{"compound": "tetragonal AgAuZnSiS4", "space_group": "#82", "method": "r2SCAN", "remark": "doubtful", "hole effective mass (harmonic mean over directions) [m0]": 1.018}
{"compound": "orthorhombic ordered ZnS0.25Se0.5Te0.25", "space_group": "#25", "system": "2 GPa", "method": "PBEsol", "remark": "doubtful", "hole effective mass (harmonic mean over directions) [m0]": 0.421}